Calculated properties

EAM (force field) predicts that PdMoTi2 (P4/mmm, #123) has a shear modulus (Hill average) of 56.42 GPa, a Young's modulus (Hill average) of 151.2 GPa, an elastic constant C11 of 209.0 GPa, an elastic constant C12 of 130.8 GPa, an elastic constant C13 of 141.5 GPa and an elastic constant C33 of 177.2 GPa. DFT (PBEsol) gives Mg7BeS6Se2 (P3m1, #156) a hole mass (harmonic mean over directions) of 0.671 m_e. hybrid DFT (HSE06) predicts that Al2GaScN4 (P1, #1) has a density of 4.035 g/cm³, a mean distance to the nearest neighbour of 1.917 Å, a lattice constant a of 6.036 Å, a lattice constant b of 6.044 Å and a lattice constant c of 6.469 Å. DFT-LDA gives a sheet of CdBr2 (+1% uniaxial strain in its plane, at right angles to a shortest lattice vector) an ionization potential of 7.43 eV. DFT (PBEsol) predicts that Y2LaCaTe4 (P2/m, #10) (+1.6% uniaxial strain along [001]) has a volume of 29.9 Å³/atom. DFT (PBEsol) predicts that WTa6 (C2/m, #12) has a calculated band gap of 0.00 eV. r²SCAN+D4 gives Al4AgCu3O8 (R-3m, #166) an electron effective mass of 0.67 m_e. WC predicts that Sn4InCa (Immm, #71) has a calculated band gap of 0.00 eV. PET-OMat-S (machine-learned potential) gives Mg2Cd2S2SeTe (Amm2) a formation energy of -0.89 eV/atom. DFT (PBEsol) predicts that Zn4SSePo2 (I-42m, #121) (+2% uniaxial strain along [110]) has a volume of 25.7 Å³/atom. DFT-LDA predicts that Ta2Na2Se3S (P3m1, #156) has a calculated band gap of 0.45 eV. DFT (PBEsol) predicts that SnCdPb2Te4 (P-1, #2) has an energy relative to the Cmmm order of -6.961 meV/atom. MACE-MPA-0 (machine-learned potential) gives SnBe2GeAs4 (I-4, #82) a shear modulus (Hill average) of 35.74 GPa, a Young's modulus (Hill average) of 90.55 GPa, an elastic constant C11 of 95.46 GPa, an elastic constant C12 of 44.93 GPa, an elastic constant C13 of 49.23 GPa and an elastic constant C33 of 106.3 GPa. DFT (PBEsol) predicts that Al2Ir3Mn (P-3m1, #164) has a bulk modulus of 250 GPa. PET-OMat-S (machine-learned potential) gives Pd6CrW (Pmm2, #25) a formation energy of -0.07 eV/atom. DFT (r2SCAN) gives PbGe7SeTe7 (Cm) a hole mass (harmonic mean over directions) of 0.229 m_e.